Within PBEsol+SOC, Au3In in P-6m2 (remark: doubtful) is found to have a mean carrier speed at the Fermi energy of 9.902 10⁵ m/s.
RuRh in R-3m (-2.25% biaxial strain in the (11-20) plane) was studied in GGA-PBE, where its mean carrier speed at the Fermi energy equals 6.004 10⁵ m/s, its strain energy equals 29.13 meV atom⁻¹ and its average in-plane stress (tensile positive) equals -15.21 GPa.
PdAu2Bi in P3m1 (at 8 GPa) was studied in GGA-PBEsol (remark: doubtful), where its mean carrier speed at the Fermi energy equals 8.288 10⁵ m/s.
HoB2 in P6/mmm (-1% biaxial strain in the (0001) plane) was studied in PBE+U, where its mean carrier speed at the Fermi energy equals 5.867 10⁵ m/s, its maximum spin magnetic moment on a single atom equals 3.990 μ_B, its strain energy equals 3.161 meV atom⁻¹ and its average in-plane stress (tensile positive) equals -3.987 GPa.
Within DFT-LDA, L12 PdCu3 in Pm-3m (+2% biaxial strain in the (001) plane) (remark: doubtful) is found to have a mean carrier speed at the Fermi energy of 7.182 10⁵ m/s.
CoNiCuAl in P4mm (on the lattice of IrNiCuAl) was studied in GGA-PBEsol (remark: doubtful), where its mean carrier speed at the Fermi energy equals 2.374 10⁵ m/s.
Within DFT-LDA, AuGaTe2 in P3m1 (-2% biaxial strain in the (0001) plane) (remark: doubtful) is found to have a mean carrier speed at the Fermi energy of 3.693 10⁵ m/s.
InGaAs2 in R-3m (on the lattice of InGaSb2) was studied in LAK (remark: doubtful), where its mean carrier speed at the Fermi energy equals 6.417 10⁵ m/s.
Within r²SCAN, Se in C2/m (at 2 GPa) is found to have a mean carrier speed at the Fermi energy of 6.135 10⁵ m/s.
CuRuRhNi in F-43m (on the lattice of CuRuCoNi) was studied in GGA-PBEsol, where its mean carrier speed at the Fermi energy equals 1.991 10⁵ m/s and its maximum spin magnetic moment on a single atom equals 0.000 μ_B.
Within DFT-LDA, δ-TaN in Fm-3m is found to have a mean carrier speed at the Fermi energy of 10.10 10⁵ m/s.
B33 TiNi was studied in r²SCAN, where its mean carrier speed at the Fermi energy equals 2.742 10⁵ m/s and its melting temperature T_m equals 1230 K. In the lab, TiNi (phase not stated) shows a melting point of 1310 °C (approximate).